Computed values

ScCl3 (P63/mmc) | HSE06+D3 | net magnetic moment: 0.00 μB/atom
SrBi2Al2O7 (I4/mmm) | r²SCAN | formation energy: -2.32 eV/atom
BaReH9 (No. 194) | HSE06 | theoretical least direct gap: 5.03 eV | theoretical band gap with spin-orbit coupling: 4.75 eV
KIO3 (No. 33) | r²SCAN | largest coupling of a longitudinal thickness vibration: 19.6 % | largest longitudinal piezoelectric strain coefficient: 22.4 pC/N | largest longitudinal piezoelectric stress coefficient: 0.87 C/m² | largest transverse coefficient e31,f of a clamped film: 0.47 C/m² | largest longitudinal piezoelectric voltage coefficient: 231.6 mV m/N | largest harvesting figure e31,f²/ε: 2.5 GPa
SnGeSe3 (No. 36) | r²SCAN | volume: 30.1 Å³/atom
Li4Al3Si3O12Cl (No. 218) | r²SCAN | electronic permittivity: 2.37
Tl2PtBr4 (No. 139) | rev-vdW-DF2 | density: 6.45 g/cm³ | energy above competing phases: 53 meV/atom
BaPt2In2 (I4/mmm) | r2SCAN+rVV10 | width of the hyperbolic range of photon energy: 0.00 eV | chroma C*: 11 | lightness L*: 74 | redness a*: 11 | yellowness b*: -1 | least plasma energy over polarisations: 4.66 eV
Rb4BaAs2Se (No. 140) | r2SCAN+rVV10 | formation energy: -0.92 eV/atom
Li2CuAl (No. 216) | PBEsol with the coupling to phonons | Sommerfeld coefficient γ: 4.10 mJ/(mol K²)
KCu2NbSe4 (Ama2) | r2SCAN+rVV10 | net magnetic moment: 0.00 μB/atom
ZnP5S3 (No. 2) | r2SCAN+rVV10 | volume: 20.6 Å³/atom
Hg2ZnI2Br4 (No. 21) | r2SCAN+rVV10 | density: 5.57 g/cm³ | energy above competing phases: 23 meV/atom | cohesive energy: 1.94 eV/atom
Mg3In (No. 139) | r2SCAN, with faces that a learned potential relaxed and DFT didn't | formation energy of a 5 nm particle, from slabs that a learned potential relaxed and DFT didn't: 0.015 eV per atom
Cu2ZrCl6 (No. 2) | r2SCAN+D4 | formation energy: -1.47 eV/atom
Sn2OF2 (No. 38) | r2SCAN+rVV10 | density: 5.48 g/cm³ | cohesive energy: 4.23 eV/atom; vs measured: Sn2OF2 (C2/m): density = 5.11 g/cm³ (single crystal, measured density)